Computed values

[r²SCAN] tetragonal Al4 Cd1 Pd5 (P4/mmm, No. 123): reflectivity (450 nm) = 22 %, reflectivity (550 nm) = 59 %, reflectivity (633 nm) = 80 %, reflectivity (650 nm) = 83 %
[r²SCAN] tetragonal Cu3 Ge4 Ir1 Y2 (P-4m2, No. 115): hyperbolic spectral bandwidth Δ(ħω) = 0.00 eV, average imaginary part of the interband relative permittivity (800–2500 nm) = 37
[r²SCAN] tetragonal Ag1 Pt2 Rh1 (P4/mmm, No. 123): V_zz(Rh) = -3.16 ×10²¹ V/m², Rh quadrupolar asymmetry parameter η_Q = 0.00, V_zz(Ag) = -1.75 ×10²¹ V/m², Ag quadrupolar asymmetry parameter η_Q = 0.00
[r²SCAN] cubic I1 K2 O6 Y1 (Fm-3m, No. 225): formation energy per atom = -1.89 eV per atom
[r2SCAN+rVV10] Ca4As2Se (Fd-3m): 11 component of the elastic stiffness tensor in Voigt notation = 49.2 GPa, 12 component of the elastic stiffness tensor in Voigt notation = 33.1 GPa, 44 component of the elastic stiffness tensor in Voigt notation = 15.7 GPa
[r²SCAN] rhombohedral Cs2 O12 Ru3 U1 (R-3m, No. 166): minimum Ru–O interatomic distance = 1.89 angstrom, minimum U–O interatomic distance = 2.07 angstrom, minimum Cs–O interatomic distance = 3.21 angstrom
[r²SCAN] rhombohedral Ge2 Ni3 (R-3m, No. 166): imaginary dielectric function ε_2 (interband only) at 0.5 eV = 54, imaginary dielectric function ε_2 (interband only) at 0.75 eV = 53, imaginary dielectric function ε_2 (interband only) at 1 eV = 51, imaginary dielectric function ε_2 (interband only) at 1.25 eV = 41, imaginary dielectric function ε_2 (interband only) at 1.5 eV = 44, imaginary dielectric function ε_2 (interband only) at 2 eV = 20
[r²SCAN] orthorhombic Ga1 Tb1 (Cmcm, No. 63): average Bader charge of Tb = 1.42 e, average Bader charge of Ga = -1.42 e